Calculated properties

crystal, symmetry, case, experiment, functional, remark, result
La3FeNiAu2, Cm, -, -, hybrid DFT (HSE06), not the ground state, net magnetic moment 0.40 μB/atom
Ca3Nb2O8, R-3m, -, -, DFT (r2SCAN), without LO-TO splitting, highest zone-center phonon frequency 904 cm-1
zinc oxide (ZnO), -, -1% isotropic strain within the (10-10) plane, -, DFT (r2SCAN), -, lowest optical phonon at the zone centre (negative if imaginary) 90.28 cm⁻¹
ZnAlAsS, R3m, -, -, PET-OMat-S (machine-learned potential), -, shear modulus (Hill average) 35.94 GPa; Young's modulus (Hill average) 90.93 GPa; elastic constant C11 117.6 GPa; elastic constant C12 40.11 GPa; elastic constant C13 33.32 GPa; elastic constant C33 131.9 GPa
HfZr2TiO8, Pm, -, -, DFT (PBEsol), -, calculated band gap 3.41 eV
Ga5PAs4, I-4m2, -, "GaP0.2As0.8 (alloy, F-43m): band gap = 1.65 eV (300 K, direct, electroreflectance)", r2SCANh, -, calculated smallest direct gap 1.687 eV
Ra2MgSeO6, Fm-3m, -, -, hybrid DFT (HSE06), -, Poisson's ratio (Hill average) 0.299; longitudinal speed of sound in a polycrystal 4.921 km/s; transverse speed of sound in a polycrystal 2.635 km/s; elastic Debye temperature 370.0 K
SrPtGa2Si, I4mm, -, -, PET-OMAD-S (machine-learned potential), -, formation energy -0.71 eV/atom